| formula | system | theory | remark | ¹⁷O quadrupole coupling constant (C_Q) [MHz] |
|---|---|---|---|---|
| InGaZnO$_4$ quenched into the amorphous state at 270 K ps⁻¹ | O atom (bonded to 2 In and 2 Zn at 2.06 to 2.21 Å), defect-free, quenched sample 6 | HSE06 on r2SCAN geometries | such values missed their lab check; a learned potential made the glass | 4.88 |